Ag3Pt in Pmmm, No. 47
functional: PBEsol+SOC
remark: doubtful: it includes the strain energy of another functional's geometry
enthalpy of formation: 0.02 eV/atom

wakefieldite (yttrium orthovanadate)
functional: GGA-PBEsol
enthalpy of formation: -3.13 eV/atom

hexagonal nickel(II) sulfide
functional: GGA-PBE
enthalpy of formation: -0.27 eV/atom
experiment: formation enthalpy = -92.8 kJ/mol (NiAs type, 298 K)

C4HfZr3 in Pm-3m, No. 221
functional: PET-OMAD-S (machine-learned potential)
enthalpy of formation: -0.95 eV/atom

Heusler GeLiPd2 in Fm-3m, No. 225
functional: GGA-PBE
enthalpy of formation: -0.57 eV/atom

AgAlCuTi in P4mm, No. 99
functional: GGA-PBE
enthalpy of formation: -0.16 eV/atom

calcite-type magnesium carbonate
functional: GGA-PBEsol
enthalpy of formation: -2.14 eV/atom
experiment: formation enthalpy = -1095.8 kJ/mol (magnesite, 298.15 K)

AgCuPt2 in P4/mmm, No. 123
functional: optB88-vdW
remark: doubtful: it includes the strain energy of another functional's geometry
enthalpy of formation: 0.02 eV/atom

CN2Ta2W in P3m1, No. 156
functional: SevenNet-0 (machine-learned potential)
enthalpy of formation: -0.48 eV/atom

B3InP4 in P-43m, No. 215
functional: rSCAN
enthalpy of formation: 0.00 eV/atom

LuPO3 in R-3c
functional: r²SCAN
enthalpy of formation: -2.19 eV/atom

C3HfNbTa in I4mm, No. 107
functional: PET-OMAD-S (machine-learned potential)
enthalpy of formation: -0.80 eV/atom

Mg2Ni3P in R-3m
functional: SevenNet-0 (machine-learned potential)
enthalpy of formation: -0.50 eV/atom

Ga2Zn3 in R-3m, No. 166
functional: GGA-PBEsol
enthalpy of formation: 0.11 eV/atom

C2HfMoV in R3m, No. 160
functional: r²SCAN
enthalpy of formation: -0.55 eV/atom

RbScS2 in R-3m
functional: r²SCAN
remark: doubtful: it includes the strain energy of another functional's geometry
enthalpy of formation: -2.03 eV/atom